r2SCAN+U run on Fr2NiF5 [P4/mmm] finished: mean Bader charge (Fr) = 0.95 e, mean Bader charge (Ni) = 1.72 e, mean Bader charge (F) = -0.72 e
DFT (r2SCAN) run on orthorhombic Cu6Au5Ge [Immm] finished: mean Bader charge (Cu) = 0.31 e, mean Bader charge (Au) = -0.38 e, mean Bader charge (Ge) = 0.03 e
r2SCAN+rVV10 run on tetragonal CsKCaBr4 [I4mm] finished: mean Bader charge (Cs) = 0.85 e, mean Bader charge (K) = 0.89 e, mean Bader charge (Ca) = 1.54 e, mean Bader charge (Br) = -0.82 e
DFT (r2SCAN) run on Y2MgSn [P4/mmm] finished: mean Bader charge (Y) = 1.11 e, mean Bader charge (Mg) = 0.19 e, mean Bader charge (Sn) = -2.41 e
DFT (r2SCAN) run on tetragonal Pd5HgP [P4/mmm] finished: mean Bader charge (Pd) = -0.04 e, mean Bader charge (Hg) = 0.12 e, mean Bader charge (P) = 0.10 e
DFT (r2SCAN) run on monoclinic MnFe5 [Cm] finished: mean Bader charge (Mn) = 0.20 e, mean Bader charge (Fe) = -0.04 e
r2SCAN+rVV10 run on orthorhombic Cs2NaLuAs2 [Ibam] finished: mean Bader charge (Cs) = 0.69 e, mean Bader charge (Na) = 0.80 e, mean Bader charge (Lu) = 1.65 e, mean Bader charge (As) = -1.91 e
DFT (r2SCAN) run on trigonal CaNbVO6 [P-31c] finished: mean Bader charge (Ca) = 1.68 e, mean Bader charge (Nb) = 2.86 e, mean Bader charge (V) = 2.38 e, mean Bader charge (O) = -1.15 e
DFT (r2SCAN) run on orthorhombic Mg6Zn2Sn [Immm] finished: mean Bader charge (Mg) = 1.34 e, mean Bader charge (Zn) = -2.55 e, mean Bader charge (Sn) = -2.95 e
r2SCAN+U run on Sr3Fe2RuO9 [P-3m1] finished: mean Bader charge (Sr) = 1.64 e, mean Bader charge (Fe) = 1.96 e, mean Bader charge (Ru) = 2.12 e, mean Bader charge (O) = -1.22 e
DFT (r2SCAN) run on tetragonal ordered Ni3Sb0.8As0.2 [P4/mmm] finished: mean Bader charge (Ni) = -0.07 e, mean Bader charge (Sb) = 0.31 e, mean Bader charge (As) = -0.20 e
DFT (r2SCAN) run on cubic AuGaSn [F-43m] finished: mean Bader charge (Au) = -1.05 e, mean Bader charge (Ga) = 0.43 e, mean Bader charge (Sn) = 0.62 e
DFT (r2SCAN) run on monoclinic Y4Ni11In20 [C2/m] finished: mean Bader charge (Y) = 1.59 e, mean Bader charge (Ni) = -0.59 e, mean Bader charge (In) = 0.01 e
DFT (r2SCAN) run on BaPdCuGe2 [I-4m2] finished: mean Bader charge (Ba) = 1.29 e, mean Bader charge (Pd) = -0.61 e, mean Bader charge (Cu) = -0.10 e, mean Bader charge (Ge) = -0.29 e
DFT (r2SCAN) run on monoclinic YNb2Mn9 [C2/m] finished: mean Bader charge (Y) = 1.58 e, mean Bader charge (Nb) = 0.60 e, mean Bader charge (Mn) = -0.31 e
r2SCAN+rVV10 run on Cs4Ge2S7 [C2/c] finished: mean Bader charge (Cs) = 0.82 e, mean Bader charge (Ge) = 1.39 e, mean Bader charge (S) = -0.87 e
r2SCAN+rVV10 run on monoclinic Ba4Pd [P2/m] finished: mean Bader charge (Ba) = 0.47 e, mean Bader charge (Pd) = -1.86 e
DFT (r2SCAN) run on orthorhombic TaNbIrPt [Pmmm] finished: mean Bader charge (Ta) = 1.25 e, mean Bader charge (Nb) = 1.16 e, mean Bader charge (Ir) = -1.16 e, mean Bader charge (Pt) = -1.26 e
DFT (r2SCAN) run on hexagonal Y3Mg3PdCuAg [P-6] finished: mean Bader charge (Y) = 1.54 e, mean Bader charge (Mg) = 1.24 e, mean Bader charge (Pd) = -2.91 e, mean Bader charge (Cu) = -3.07 e, mean Bader charge (Ag) = -2.38 e
DFT (r2SCAN) run on YRh4Bi [F-43m] finished: mean Bader charge (Y) = 1.72 e, mean Bader charge (Rh) = -0.52 e, mean Bader charge (Bi) = 0.36 e
r2SCAN+U run on orthorhombic Sr3Co2O5Cl2 [Imm2] finished: mean Bader charge (Sr) = 1.61 e, mean Bader charge (Co) = 1.64 e, mean Bader charge (O) = -1.30 e, mean Bader charge (Cl) = -0.81 e
r2SCAN+U run on VOF2 [P31] finished: mean Bader charge (V) = 2.30 e, mean Bader charge (O) = -0.88 e, mean Bader charge (F) = -0.71 e
DFT (r2SCAN) run on Sc4GeAs2P [P2/m] finished: mean Bader charge (Sc) = 1.65 e, mean Bader charge (Ge) = -1.58 e, mean Bader charge (As) = -1.63 e, mean Bader charge (P) = -1.75 e
DFT (r2SCAN) run on orthorhombic KLiMoO4·H2O [Pbca] finished: mean Bader charge (K) = 0.89 e, mean Bader charge (Li) = 0.90 e, mean Bader charge (Mo) = 2.70 e, mean Bader charge (O) = -1.15 e, mean Bader charge (H) = 0.63 e